compound & system & functional & remark & result \\
\hline
decomposition of surface-bound CH3 to surface-bound CH2 and hydrogen adatom on Rh(100) & - & optB88-vdW//rev-vdW-DF2 & the same calculation in rev-vdW-DF2 missed its lab check & activation barrier from the adsorbed reactant 0.37 eV \\
elementary step MoF6* → MoF5* + F* on Si-covered Mo(321) with 5.4 preadsorbed Si atoms per nm² & 1.11 nm² cell & optB88-vdW//rev-vdW-DF2 & the same calculation in rev-vdW-DF2 missed its lab check on clean surfaces' barriers; further bonds break past the saddle & activation barrier from the adsorbed reactant 0.38 eV; energy of the transition state relative to the gas-phase reactant -1.86 eV \\
elementary step Ru(acac)2(CO)2* → Ru(CH3C(O)CHC(CH2)O)(acac)(CO)2* + H* on Ru(10-15) with 5.9 O nm⁻² preadsorbed & 1.69 nm² cell, acac: acetylacetonate & r²SCAN+rVV10//rev-vdW-DF2 & the same calculation in rev-vdW-DF2 missed its lab check on clean surfaces' barriers; the layer rearranges into a higher form than its reference, and a lower one may exist; the search may have missed a lower arrangement of the layer & activation barrier from the adsorbed reactant 1.13 eV; energy of the transition state relative to the gas-phase reactant -1.47 eV \\
decomposition of surface-bound CH3CHC to surface-bound CH2CHC and hydrogen adatom on Ir(100) & - & optB88-vdW//rev-vdW-DF2 & the same calculation in rev-vdW-DF2 missed its lab check & activation barrier from the adsorbed reactant 0.71 eV \\